A tantalum substitutional on calcium (16-fold site) in monoclinic Ca3Pt2Ga9 (C2/m, no. 12) (1/6 substitution) was studied in MACE-MPA-0 (machine-learned potential), where its substitution energy E_sub equals 3.18 eV. A chromium substitutional on niobium in tetragonal NbW7 (P4/mmm, no. 123) (1/4 substitution) was studied in optB88-vdW (remark: doubtful: it includes the strain energy of another functional's geometry), where its substitution energy E_sub equals 0.66 eV.